Simulation summary

an O vacancy with added S near the interface of amorphous HfO2 on amorphous InGaZnO4, 0.0 Å into the amorphous HfO2 from interface 1 by DFT-r2SCAN (remark: one site in one model; shallow levels aren't counted; the defect moves or rebonds away from this site; includes a wider rearrangement of the stack; a more oxidized form may be more stable) -> stable charge with the Fermi level at the VBM of amorphous InGaZnO4 6 e, stable charge with the Fermi level at the CBM of amorphous InGaZnO4 2 e
zb-ZnS(110) with one H2S per outermost Zn, 1/3 dissociated into SH + H, surface S atom (bonded to H and Zn, and to Mo of the adsorbate; accepting an H bond from S, donating an H bond to S; 0.1 Å below the adsorbate-free surface's top heavy atom) beside intact adsorbed MoO2Cl2, at a coverage of 0.82/nm² by HSE06 ΔSCF on r²SCAN+rVV10 geometries (remark: its lab check passed, but had no case like this; the surface is metastable, as it has a lower form) -> core-level S 2p3/2 binding energy (from the vacuum level of the adsorbate-free surface, calibrated to one measured line) 167.30 eV, core-level S 2p3/2 binding-energy shift (relative to the substrate's own line) 0.93 eV